{"compound": "chlorinated α-Al₂O₃(0001) surface: 5.1 terminal Cl per nm², 5.1 bridging OH per nm²", "system": "reaction O-H* + AlCl3 → O-AlCl2* + HCl (first ligand exchange), cell area 1.37 nm²", "method": "r2SCAN+rVV10", "length of the newly formed Al–O bond in the product [Å]": 1.92}